Computed values

rutile SnO₂, clean (110) surface, ordered monolayer of the thiol C11H24S (R-SH → RS* + H*, R = undecyl, H* on a surface anion), 3.11 molecules per nm², 2 per cell by r2SCAN+rVV10 on rev-vdW-DF2 geometries (remark: not checked against measurements; sensitive to the slab's thickness) => average reaction energy per adsorbate (uncoated surface and gas as reference, negative = favourable) -2.89 eV
bare tetragonal SrTiO3(001), SrO-ended, ordered monolayer of the phosphonic acid C8H19O3P (R-PO(OH)2 → RPO3H* + H*, R = octyl, H* on a surface anion), 4.95 molecules per nm², 3 per cell by r2SCAN+rVV10 on rev-vdW-DF2 geometries (remark: not checked against measurements) => average reaction energy per adsorbate (uncoated surface and gas as reference, negative = favourable) -3.51 eV
Pt(111) (clean surface), ordered monolayer of the sulfonic acid C12H26O3S (R-SO3H → RSO3* + ½ H2, R = dodecyl), 4.28 molecules per nm², 2 per cell by BEEF-vdW on rev-vdW-DF2 geometries (remark: not checked against measurements; includes a rearrangement of the surface) => average reaction energy per adsorbate (uncoated surface and gas as reference, negative = favourable) -0.73 eV
bare anatase TiO2(101), ordered monolayer of the carboxylic acid C12H25NO2 (R-COOH → RCOO* + H*, R = 11-aminoundecyl, H* on a surface anion), 3.45 molecules per nm², 2 per cell by r2SCAN+rVV10 on rev-vdW-DF2 geometries (remark: not checked against measurements) => average reaction energy per adsorbate (uncoated surface and gas as reference, negative = favourable) -2.34 eV